First-principles data

- m-hafnium oxide, Ba-H pair (Ba$_\text{Hf}$–H$_\text{i}$), q = -1: r²SCAN net atomic charge from Bader analysis for one O atom 3.8 Å from the center of the defect -1.30 e, net atomic charge from Bader analysis for one Hf atom 4.1 Å from the center of the defect 2.63 e, net atomic charge from Bader analysis for one O atom 4.3 Å from the center of the defect -1.32 e